First-principles data

SiN [P-3m1] / the study of doping limits (r2SCAN+rVV10, against HSE06's band edges) / n-type pinning energy below the CBM -1.13 eV
ZrCo4B4 [P42/n, no. 86] / r2SCAN meta-GGA / formation energy from the elements -0.45 eV/atom